First-principles data

| compound | system | method | remark | result |
|---|---|---|---|---|
| dissociation of Mo(acac)3* into Mo(acac)2* and acac* on Mo(110) with 11.4 preadsorbed Si atoms per nm² | 1.75 nm² cell, acac: acetylacetonate | harmonic transition-state theory on RPBE//rev-vdW-DF2 | the barrier may be far too high, as the path may not begin at the reactant's lowest pose; the path may rise further; only an estimate, as no saddle converged; may be too fast, as any rise to the separated fragments isn't counted; the reactant is unbound in this method, so this means little | log10 k_f(200 °C) in s⁻¹ 3.8; log10 k_f(300 °C) in s⁻¹ 5.6; log10 k_f(400 °C) in s⁻¹ 6.8 |
| the reaction CH2CHNH2* → CHCHNH2* + H* on Al-terminated NiAl(100) | - | harmonic transition-state theory on optB88-vdW//rev-vdW-DF2 | the same calculation in rev-vdW-DF2 missed its lab check on barriers | log10 k_f(200 °C) in s⁻¹ 0.8; log10 k_f(300 °C) in s⁻¹ 3.0; log10 k_f(400 °C) in s⁻¹ 4.5; base-10 logarithm of the per-site reverse rate constant in s⁻¹ at 300 °C and unit coverages -0.4; reactive sticking coefficient at 300 °C (log10) 0.0 |
| reaction HCOOH* → HCOO* + H* on Ru(101̄5) precovered with 0.6 p-cymene per nm² | 1.69 nm² cell, cymene: p-cymene | harmonic transition-state theory on RPBE//rev-vdW-DF2 | an adsorbed state may be short-lived; the search may have missed a lower arrangement of the layer | log10 k_f(200 °C) in s⁻¹ 8.2; log10 k_f(300 °C) in s⁻¹ 9.1; log10 k_f(400 °C) in s⁻¹ 9.7 |
| dissociation of adsorbed HCOOH into adsorbed COOH and H on Rh(111) with 1.3 preadsorbed Cp ligands per nm² | supercell area of 1.57 nm² | harmonic transition-state theory on RPBE//rev-vdW-DF2 | - | log10 k_f(200 °C) in s⁻¹ 6.6; log10 k_f(300 °C) in s⁻¹ 7.6; log10 k_f(400 °C) in s⁻¹ 8.4; base-10 logarithm of the per-site reverse rate constant in s⁻¹ at 300 °C and unit coverages 3.3 |
| SiHCl₃* dissociation into SiCl₃* and H* on Si-terminated Mo₃Si(110) with 14.8 preadsorbed F atoms per nm² | supercell area of 1.35 nm² | harmonic transition-state theory on rev-vdW-DF2 | this method missed its lab check on clean surfaces' barriers; the surface itself rearranges; the layer rearranges into a lower form than its reference; the layer has a lower arrangement that the search missed; counts from the reactant's rearranged layer; the top may be too high, as its layer is in a higher form than the reactant's; may include a further rebuilding of the surface; the barrier may be too low, as DFT didn't follow the whole path | log10 k_f(200 °C) in s⁻¹ -2.9; log10 k_f(300 °C) in s⁻¹ -0.4; log10 k_f(400 °C) in s⁻¹ 1.4 |
| reaction Ir(EtCp)(chd)* + O* → Ir(cyclo[C(CHCH3)CHCHCHCH])(chd)* + OH* on Ir(111) precovered with 5.0 O per nm² | 1.61 nm² cell, chd: 1,3-cyclohexadiene | harmonic transition-state theory on rev-vdW-DF2 | this method missed its lab check on clean surfaces' barriers; an adsorbed state may be short-lived; may be too fast, as any rise to the separated fragments isn't counted | common logarithm of the rate constant of the forward reaction in s⁻¹ per site, at 200 °C and unit coverages 2.2; common logarithm of the rate constant of the forward reaction in s⁻¹ per site, at 300 °C and unit coverages 4.1; common logarithm of the rate constant of the forward reaction in s⁻¹ per site, at 400 °C and unit coverages 5.5 |
| reaction Ni(Me-amd)2* → Ni(Me-amd)* + Me-amd* on Ni/Si-terminated NiSi(111) precovered with 2.6 H per nm² | 1.54 nm² cell, Me-amd: N,N'-dimethylacetamidinate | harmonic transition-state theory on r²SCAN+rVV10//rev-vdW-DF2 | the same calculation in rev-vdW-DF2 missed its lab check on clean surfaces' barriers; the saddle has no imaginary mode on a rigid slab; may be too fast, as any rise to the separated fragments isn't counted | log10 k_f(200 °C) in s⁻¹ 8.8; log10 k_f(300 °C) in s⁻¹ 9.5; log10 k_f(400 °C) in s⁻¹ 10.0; log10 of the reactive sticking probability at 300 °C, assuming no blocking by the layer 0.0 |
| surface reaction Si₃H₈* → SiH₃SiH₂SiH₂* + H* on silicon-terminated TaSi₂(101̄2) precovered with 7.9 CH₃O/nm² | supercell area of 1.53 nm² | harmonic transition-state theory on RPBE//rev-vdW-DF2 | the surface itself rearranges; the layer rearranges into a lower form than its reference; an adsorbed state may be short-lived; it may split as it lands; the layer has a lower arrangement that the search missed; counts from the reactant's rearranged layer; the top may be too high, as its layer is in a higher form than the reactant's; the search may have missed a lower arrangement of the layer; may include a further rebuilding of the surface; getting through the layer probably has a higher barrier; the reactant is unbound in this method, so this means little | log10 k_f(200 °C) in s⁻¹ -13.3; log10 k_f(300 °C) in s⁻¹ -9.2; log10 k_f(400 °C) in s⁻¹ -6.2 |
| the reaction SiFI3* → SiFI2* + I* on Si-terminated HfSi(210) (axes b < c < a) | - | harmonic transition-state theory on r²SCAN+rVV10//rev-vdW-DF2 | the same calculation in rev-vdW-DF2 missed its lab check on barriers; an adsorbate has partly split; it probably has a faster way to split; no saddle, as the path falls straight to the products | log10 k_f(200 °C) in s⁻¹ 11.4; log10 k_f(300 °C) in s⁻¹ 11.5; log10 k_f(400 °C) in s⁻¹ 11.6 |
| surface reaction CHOH_ads → HCO_ads + H_ads on RuAl(110), Al/Ru termination | - | harmonic transition-state theory on optB88-vdW//rev-vdW-DF2 | the same calculation in rev-vdW-DF2 missed its lab check on barriers; further bonds break past the saddle | log10 k_f(200 °C) in s⁻¹ 7.2; log10 k_f(300 °C) in s⁻¹ 8.3; log10 k_f(400 °C) in s⁻¹ 9.1; base-10 logarithm of the per-site reverse rate constant in s⁻¹ at 300 °C and unit coverages -0.1 |
| surface reaction Al(CH₃)ClF* → Al(CH₃)Cl* + F* on aluminum-terminated D023-ZrAl₃(110) | - | harmonic transition-state theory on optB88-vdW//rev-vdW-DF2 | the same calculation in rev-vdW-DF2 missed its lab check on barriers | log10 k_f(200 °C) in s⁻¹ 7.9; log10 k_f(300 °C) in s⁻¹ 8.8; log10 k_f(400 °C) in s⁻¹ 9.5; base-10 logarithm of the per-site reverse rate constant in s⁻¹ at 300 °C and unit coverages 11.1; reactive sticking coefficient at 300 °C (log10) 0.0 |
| reaction CoCp(CO)2* → Co(CO)2* + (Cp)* on Si-terminated CoSi2(111) precovered with 16.1 Si per nm² | supercell area of 1.49 nm² | harmonic transition-state theory on optB88-vdW//rev-vdW-DF2 | the same calculation in rev-vdW-DF2 missed its lab check on clean surfaces' barriers; DFT didn't follow the whole path; may be too fast, as any rise to the separated fragments isn't counted | log10 k_f(200 °C) in s⁻¹ 9.3; log10 k_f(300 °C) in s⁻¹ 9.9; log10 k_f(400 °C) in s⁻¹ 10.3; reactive sticking coefficient at 300 °C (log10) -0.4 |